Calculated properties

an O vacancy with added H near the interface of amorphous HfO2 on amorphous Al2O3, 0.9 Å into the amorphous Al2O3 from interface 1 by DFT-r2SCAN (remark: one site in one model; shallow levels aren't counted; the passivant doesn't stay bonded at the defect; a nearby site is lower; a lower state of another sort isn't counted; includes a wider rearrangement of the stack; its depth differs with its charge) -> stable charge with the Fermi level at the VBM of amorphous HfO2 3 e, stable charge with the Fermi level at the CBM of amorphous HfO2 -1 e
an O vacancy with added S near the interface of amorphous HfO2 on amorphous SiO2, 1.2 Å into the amorphous HfO2 from interface 1 by TASK (remark: one site in one model; shallow levels aren't counted; the passivant doesn't stay bonded at the defect; the defect moves or rebonds away from this site; includes a wider rearrangement of the stack; a more oxidized form may be more stable) -> stable charge with the Fermi level at the VBM of amorphous HfO2 6 e, stable charge with the Fermi level at the CBM of amorphous HfO2 0.00 e